{"compound": "gas-phase reaction S(NEt2)2 → S(NEt2) + NEt2", "method": "a collision-limit estimate on r2SCAN-D4//PBE0-D3(BJ)", "remark": "not checked against measurements", "maximum possible log10 k∞ at 200 °C, k∞ in s⁻¹": 2.2, "maximum possible log10 k∞ at 300 °C, k∞ in s⁻¹": 5.4, "maximum possible log10 k∞ at 400 °C, k∞ in s⁻¹": 7.6}